DFT results

Calculations on cubic CsSnBr3 (Pm-3m) with r²SCAN yield a hole conductivity effective mass (directional harmonic mean) of 0.064 m_e. Calculations on W4Se7S (Cm) (-3% (001) biaxial strain, out-of-plane dimension fixed) with GGA-PBE yield a hole conductivity effective mass (directional harmonic mean) of 0.713 m_e. With GGA-PBE, we obtain for o-hafnium oxide (Pca21) a hole conductivity effective mass (directional harmonic mean) of 1.892 m_e. With DFT-LDA, we obtain for YSc2Ga2N5 (Imm2) (uniaxially strained by +0.8% along [001]) a hole conductivity effective mass (directional harmonic mean) of 0.443 m_e, a strain-induced change in total energy of 0.660 meV atom⁻¹ and a σ (uniaxial, tension positive) of 2.386 GPa. With r²SCAN, we obtain for Hf2Zr2S3Se5 (P3m1) (+3% (0001) biaxial strain, out-of-plane dimension fixed) a hole conductivity effective mass (directional harmonic mean) of 0.627 m_e. Calculations on corundum-type gallium oxide (+2% strain along [0001], no Poisson relaxation) with GGA-PBEsol yield a hole conductivity effective mass (directional harmonic mean) of 1.314 m_e, a strain-induced change in total energy of 3.790 meV atom⁻¹ and a σ (uniaxial, tension positive) of 6.634 GPa. Calculations on calcite-type indium borate with AM05 (remark: doubtful) yield a hole conductivity effective mass (directional harmonic mean) of 1.614 m_e. Calculations on Ca2HfSnO6 (C2/m) with r²SCAN (remark: doubtful) yield a hole conductivity effective mass (directional harmonic mean) of 2.255 m_e. Calculations on Ta2O5 (tantalum pentoxide) (Cmmm) (biaxially strained by -0.8% in the (001) plane) with DFT-LDA yield a hole conductivity effective mass (directional harmonic mean) of 2.078 m_e, a strain-induced change in total energy of 3.789 meV atom⁻¹ and a mean in-plane normal stress in the tension-positive convention of -5.264 GPa. Calculations on Ba2ZrSnO6 (Fm-3m) with GGA-PBE (remark: doubtful) yield a hole conductivity effective mass (directional harmonic mean) of 1.194 m_e. With PBE+D4, we obtain for MgZn3O4 (P3m1) a hole conductivity effective mass (directional harmonic mean) of 0.791 m_e. With GGA-PBE, we obtain for Sn3GeSi2N8 (Pm) (+1.5% uniaxial strain along [010], other dimensions held) (remark: doubtful) a hole conductivity effective mass (directional harmonic mean) of 1.719 m_e. Calculations on ZrSn2S4Se2 (P3m1) with PBE+D3(BJ) yield a hole conductivity effective mass (directional harmonic mean) of 0.362 m_e. With r²SCAN, we obtain for LaYSc2O6 (P-3m1) a hole conductivity effective mass (directional harmonic mean) of 1.582 m_e. With DFT-LDA, we obtain for SnGeS2 (Pmn21) a hole conductivity effective mass (directional harmonic mean) of 0.298 m_e. With GGA-PBE, we obtain for ScInN2 (Pna21) (remark: doubtful) a hole conductivity effective mass (directional harmonic mean) of 3.228 m_e.